We ran r2SCAN with semicore states on an O atom (bonded to 2 Ga and 1 Zn at 1.86 to 1.94 Å) in a-InGaZnO4 (cooling rate 3 K/ps) (defect-free, quenched sample 1) (remark: such values missed their lab check; a learned potential made the glass) and found that its quadrupole coupling C_Q of ¹⁷O is 4.41 MHz.